Calculated properties

Compound & Symmetry & System & Method & Result \\
\hline
ordered Hf0.5Zr0.5O2 & No. 115 & - & HSE06 & calculated least direct gap 6.06 eV; calculated band gap with spin-orbit coupling 5.97 eV \\
Ti2Cs6O7 & No. 14 & (110) surface & r2SCAN & surface energy 0.3 J/m2 \\
AlBe2LiSe4 & No. 82 & - & r2SCAN & shear modulus 35 GPa; Young's modulus 89 GPa \\
Ta9Ir8AuGa2Ge7 & P3m1 & - & HSE06 & calculated least direct gap 1.34 eV \\
CaBi2O6 & P-31m & - & r2SCAN & net moment 0.0 μB/atom \\
Ni(ClO3)2 & P21 & - & r2SCAN+U & density 3.05 g/cm³; energy above competing phases 74 meV/atom \\
AlIrSc & No. 63 & - & r2SCAN & volume 17 Å³/atom \\
strontium hafnate (SrHfO3) & No. 62 & - & a learned potential, Reuss's bound at 300 K, on a structure that the potential relaxed and DFT didn't & Reuss bulk modulus at 300 K by a learned potential 164.7 GPa \\
Pd2LiH4 & No. 63 & - & r2SCAN & net moment 0.0 μB/atom \\
Mg3ZnO4 & Pm-3m & - & r2SCAN & bulk modulus 173 GPa \\
monoclinic TaS3 & P21/m & - & r2SCAN, for the best-conducting or the mean polarisation & photon energy at which transitions between bands give an ε2 of 1 for the best-conducting or the mean polarisation 0.96 eV; energy of the lowest plasmon for the best-conducting or the mean polarisation 0.95 eV \\
WInCsO4Br2 & No. 12 & - & HSE06 & net moment 0.0 μB/atom \\
Mo2NbKSi6N12 & No. 189 & temperature: 300 & r2SCAN & share of the heat-carrying phonons' scattering that is by four-phonon collisions at 300 K by the Boltzmann equation in r2SCAN 4.3 %; free path beyond which half of the heat is carried at 300 K by the Boltzmann equation in r2SCAN 82.8 nm \\
AcGe3 & No. 166 & - & r2SCAN & energy of formation -0.4 eV/atom \\
Si17C18 & No. 8 & - & r2SCAN & volume 10 Å³/atom \\
In3Li3Ge2 & No. 193 & - & r2SCAN & width of the hyperbolic range of photon energy 0.00 eV; chroma C* 1; lightness L* 92; redness a* 0.00; yellowness b* -1; least plasma energy over polarisations 5.48 eV \\
PaTh3C4 & No. 12 & - & PBEsol & volume 18 Å³/atom \\
DyBi2O4Cl & P4/mmm & (001) surface & r2SCAN & surface energy 0.4 J/m2 \\
SnAlAuTe4 & No. 5 & - & r2SCAN's bands fitted to HSE06's (with spin-orbit coupling) & band gap of the bands used, in HSE06 with spin-orbit coupling 0.65 eV \\
PtLiTe2 & No. 164 & - & r2SCAN+rVV10 & volume 22 Å³/atom \\
ZnCd2MgSb4 & No. 4 & (001) surface & r2SCAN & surface energy 0.3 J/m2 \\
ZrRhIn & P-62m & - & r2SCAN & logarithmic mean energy of the phonons that couple in r2SCAN 8.4 meV; London penetration depth without defects in r2SCAN 109 nm; coherence length without defects in r2SCAN 27 nm; spread of the superconducting gap over the Fermi surface in r2SCAN 54 %; product of λ and the phonons' mean square energy in r2SCAN 158 meV² \\
SnGaLaO5 & No. 55 & - & r2SCAN & shear modulus 68 GPa; Young's modulus 178 GPa \\
LuPtSn & P-62m & - & Meep, on r2SCAN & contrast of the mask's dense lines 94.7 %; mask's difference in best focus between two pitches 7.4 nm \\